rigid-ion Morse (force field) run on trigonal ZnMgO₂ [P3m1], ε_[112̄0] = +3%, uniaxial finished: elastic strain energy = 2.703 meV per atom, uniaxial stress σ (positive in tension) = 2.347 GPa
DFT (PBEsol) run on spinel CdIn2O4 [Fd-3m], -0.75% biaxial strain in the (001) plane finished: elastic strain energy = 0.867 meV per atom, average of the two in-plane principal stresses (tension taken as positive) = -1.045 GPa
PET-MAD-S 1.6 (machine-learned potential) run on CaZn2Sb2 [P-3m1], -1.5% biaxial strain in the (0001) plane finished: elastic strain energy = 3.967 meV per atom, average of the two in-plane principal stresses (tension taken as positive) = -1.682 GPa
EAM (force field) run on orthorhombic NiPtCoFe [Pmmm], +2% (001) biaxial strain, out-of-plane dimension fixed finished: elastic strain energy = 10.62 meV per atom, average of the two in-plane principal stresses (tension taken as positive) = 6.933 GPa
PBE+D3 run on chalcopyrite silver thiogallate [I4̄2d], under biaxial strain of +1% in the (001) plane finished: elastic strain energy = 0.718 meV per atom, average of the two in-plane principal stresses (tension taken as positive) = 0.581 GPa
DFT (PBE) run on rhombohedral LiAsF₆ (lithium hexafluoroarsenate) [R3̄], under biaxial strain of +1% in the (101̄0) plane finished: elastic strain energy = -0.183 meV per atom, average of the two in-plane principal stresses (tension taken as positive) = 0.496 GPa
EAM (force field) run on trigonal NiPtFe [P3m1], under biaxial strain of -0.8% in the (112̄0) plane finished: elastic strain energy = 1.278 meV per atom, average of the two in-plane principal stresses (tension taken as positive) = -2.098 GPa
PET-MAD-S 1.6 (machine-learned potential) run on tetragonal SnBaCs₂I₆ [P4/m], under biaxial strain of -0.5% in the (001) plane finished: elastic strain energy = 0.237 meV per atom, average of the two in-plane principal stresses (tension taken as positive) = -0.148 GPa